| Crystal | Space group | System | Method | Remark | Isotropic hyperfine constant a(²⁹Si) [MHz] | ²⁹Si anisotropic hyperfine parameter b (with A∥ = a + 2b) [MHz] |
|---|---|---|---|---|---|---|
| 4H-SiC | P63mc | Mg on Si's site next to P on C's site, 4H polytype, charge +1, spin 1, on the quasi-cubic site of C and the quasi-cubic site of Si, about Cs symmetry, nucleus: Si with 4 C at 1.85 to 1.88 Å, 1.85 Å from the atom with the most spin, mean of 2 alike, the higher in isotropic coupling's size of 2 such | HSE | the isotropic part lacks core polarization | 15.9 | -0.37 |